First-principles data

r²SCAN+rVV10//rev-vdW-DF2 run on the reaction Ru(hfac)2(CO)2* → Ru(CF3C(O)CC(CF3)O)(hfac)(CO)2* + H* on Ru(0001), hfac: hexafluoroacetylacetonate (remark: the same calculation in rev-vdW-DF2 missed its lab check) finished: transition-state energy relative to the adsorbed reactant = 1.27 eV, TS energy vs. gas-phase reactant = -3.19 eV
r²SCAN+rVV10//rev-vdW-DF2 run on reaction MoH2(cyclo[CCHCHCHCH])(Cp)* → MoH2(Cp)* + cyclo[CCHCHCHCH]* on Mo(110) (remark: the same calculation in rev-vdW-DF2 missed its lab check) finished: transition-state energy relative to the adsorbed reactant = 0.81 eV